DFT results

| formula | symmetry | method | result |
|---|---|---|---|
| (NH₄)₂NaCrF₆ | Fm3̄m, no. 225 | HSE06 | calculated bandgap energy 5.9 eV |
| KFeSiO₄ | P6₃, no. 173 | r2SCAN+U | mean Bader effective charge QB of K 0.88 e; mean Bader effective charge QB of Fe 1.89 e; mean Bader effective charge QB of Si 3.32 e; mean Bader effective charge QB of O -1.52 e |
| MgCd₅Cl₁₂ | C2/m, no. 12 | r2SCAN+rVV10 shifted to the HSE06 gap | index of refraction at 589 nm for light polarized perpendicular to the ab-plane 1.83; na(589 nm) 1.87; n (E ∥ b, λ = 589 nm) 1.87 |
| La₅YN₅ | C2/m, no. 12 | r2SCAN | bandwidth of hyperbolic dispersion 0.12 eV; mean imaginary dielectric constant ε₂ due to interband transitions at wavelengths of 800 to 2500 nm 2.9 |
| Ba2BiCu3O6 | P4/mmm | r2SCAN | magnetic moment per atom 0.0 Bohr magnetons per atom |
| K₄ZnBi₂ | C222₁, no. 20 | r2SCAN shifted to the HSE06 gap+SOC | RI (long-wavelength limit) 2.75; optical permittivity ε_opt 7.58; index of refraction n for 589 nm light 3.31; Δn (long-wavelength limit) 0.754; birefringence at 589 nm 1.020; photon energy hν at the 1 per micron onset of direct absorption 1.15 eV |
| Cr2RuRh | Pmmn | r2SCAN | Cr 3d contribution to N(EF) in states per eV per Cr atom 0.61; Ru 4d contribution to N(EF) in states per eV per Ru atom 0.72; Rh 4d contribution to N(EF) in states per eV per Rh atom 0.47 |
| CaNiSiO₄·H₂O | Cc, no. 9 | r2SCAN+U | me* 20.00 m_0 |
| Cs₄TlNp₃O₁₂ | Im3̄m, no. 229 | r2SCAN | magnetic moment per atom 0.0 Bohr magnetons per atom |
| CuInTeS | Cc | r2SCAN+rVV10 | main component Vzz of the EFG tensor at Cu -2.69 ×10²¹ V/m²; ηQ(Cu) 0.89; abs(CQ) for Cu 14.3 MHz; Cu NQR frequency ν_NQR (highest line) 8.04 MHz; main component Vzz of the EFG tensor at In 1.25 ×10²¹ V/m²; ηQ(In) 0.24 |
| Ca₄LaTe₅ | I4/mmm, no. 139 | r2SCAN+rVV10 | total DOS at the Fermi energy calculated with SOC 0.19 per eV per atom |
| Sc₁₂Fe₆Al | Im3̄, no. 204 | r2SCAN | density of electronic states at εF 0.90 per eV per atom |
| HfTi₂Ni₄As₄ | Pm, no. 6 | r2SCAN | ΔEf -0.8 eV per atom |
| Sm3TiSb5 | P63/mcm | r2SCAN+rVV10 | main component Vzz of the EFG tensor at Ti -4.26 ×10²¹ V/m²; ηQ(Ti) 0.00; abs(CQ) for Ti 25.4 MHz; Ti NQR frequency ν_NQR (highest line) 5.45 MHz |
| TiNb2Zn | P4/mmm | r2SCAN | Ti 3d contribution to N(EF) in states per eV per Ti atom 1.26; Nb 4d contribution to N(EF) in states per eV per Nb atom 0.81; Zn 3d contribution to N(EF) in states per eV per Zn atom 0.018 |
| Ti₅O | C2/c, no. 15 | r2SCAN | maximum ρλ over the transport axes 35.0 ×10⁻¹⁶ Ω m² |